{"compound": "L10 InMg", "system": "+1% (110) biaxial strain", "method": "AM05", "lowest zone-centre optic mode frequency (negative when imaginary) [cm-1]": 135.8}
{"compound": "trigonal CdO2Zn", "space_group": "P3m1, no. 156", "system": "-1.5% (0001) biaxial strain", "method": "PET-OMAD-S (machine-learned potential)", "lowest zone-centre optic mode frequency (negative when imaginary) [cm-1]": 61.24}
{"compound": "tetragonal CrN (chromium nitride)", "space_group": "I4/mmm, no. 139", "system": "under uniaxial strain of -1% in the [001] direction", "measured": "unstrained CrN (NaCl type): ordered moment = 2.4 μB (for Cr, low temperature, neutron diffraction)", "method": "revPBE", "max. atomic spin moment ms [μB]": 2.109}
{"compound": "trigonal CoO6WY", "space_group": "P-31c, no. 163", "method": "PBE+U", "lattice constant a [angstrom]": 5.043, "lattice parameter c [angstrom]": 9.914}
{"compound": "orthorhombic Cl4MnNi", "space_group": "Cmmm, no. 65", "system": "shear strain of +0.75% between the [001] and [010] directions", "method": "GGA-PBE", "max. atomic spin moment ms [μB]": 4.178, "elastic strain energy [meV/atom]": 0.085, "shear stress [GPa]": 0.172}
{"compound": "BiMnO2S", "space_group": "P4mm", "system": "on the lattice of BiCoO2S", "method": "HSEsol", "net magnetization [μB/atom]": 0.80}
{"compound": "trigonal NbS6Ti2", "space_group": "P-3m1, no. 164", "system": "under 3 GPa pressure", "method": "r²SCAN+rVV10", "DOS near EF (about ±0.2 eV) [states/eV per atom]": 0.321}
{"compound": "cubic HfO6PbSr2", "space_group": "Fm-3m, no. 225", "method": "r²SCAN", "theoretical electronic band gap [eV]": 3.19}
{"compound": "Ti2TaCo6Pt3", "space_group": "Pmm2", "method": "PET-OMat-S (machine-learned potential)", "volume [Å³/atom]": 13.0}
{"compound": "tetragonal CoNi", "space_group": "P4/mmm, no. 123", "method": "EAM (force field)", "volume [Å³/atom]": 11.3}
{"compound": "orthorhombic GeSi4Sn", "space_group": "Imm2, no. 44", "system": "-0.75% (001) biaxial strain", "method": "PET-OMat-S (machine-learned potential)", "volume [Å³/atom]": 23.0}
{"compound": "Br6Cu2Re", "system": "2D slab", "method": "GGA-PBE", "electron affinity (EA) [eV]": 5.13}
{"compound": "monoclinic AgLiSe", "space_group": "P2_1, no. 4", "method": "PET-OMat-S+D3(BJ) (machine-learned potential)", "remark": "doubtful", "volume [Å³/atom]": 17.8}
{"compound": "rhombohedral BiSbTe3", "space_group": "R3m, no. 160", "system": "under uniaxial strain of -0.75% in the [1-100] direction", "method": "PBE+D4", "volume [Å³/atom]": 32.9}
{"compound": "orthorhombic HfO6Si2", "space_group": "C222, no. 21", "method": "GGA-PBE", "theoretical density [g/cm3]": 3.541, "average nearest-neighbour interatomic distance [angstrom]": 1.664, "lattice constant a [angstrom]": 5.211, "unit-cell edge length b [angstrom]": 9.892, "lattice parameter c [angstrom]": 6.016, "average of the 4 shortest interatomic distances from the Hf site [angstrom]": 1.941}
{"compound": "Mo2S3Te", "space_group": "P3m1", "system": "+1.5% uniaxial strain along [0001], other dimensions held", "method": "GGA-PBEsol", "theoretical electronic band gap [eV]": 0.35}